First-principles data

formula; symmetry; case; functional; E_form [eV]
SrPdF6; R-3; neutral F vacancy, 32-atom cell, from the pure elements; DFT-PBEsol; 2.74